Simulation summary

optB86b-vdW on r²SCAN geometries run on W2C in P-31m, dissolved Co, rich limits set by the pure elements or spontaneous vacancies, ignoring other compounds (remark: the same calculation in r2SCAN missed its lab check; this route is in doubt) finished: equilibrium Ea for W-vacancy-assisted diffusion from the ground-state site, W-rich = 4.07 eV, activation energy for W-vacancy-mediated diffusion at equilibrium under C-rich conditions, referenced to the most stable site = 3.99 eV